Calculated properties

According to DFT (r2SCAN), Aurivillius-phase SrBi2Ta2O9 in Cmc21 has an E_form of -2.60 eV per atom.